First-principles data

Q: What does r2SCAN meta-GGA give for Al5Au2Ca (space group Immm)?
A: The ΔEf is -0.49 eV per atom.

Q: What does r2SCAN meta-GGA give for AlBO3 (space group Pnma)?
A: The ΔEf is -2.91 eV per atom.

Task: estimate the r2SCAN meta-GGA result for ZnAuPt2 (space group P4/mmm).
Answer: ΔEf -0.31 eV per atom

Task: estimate the r2SCAN meta-GGA result for NpF3 (space group P6_3/mmc).
Answer: ΔEf -4.15 eV per atom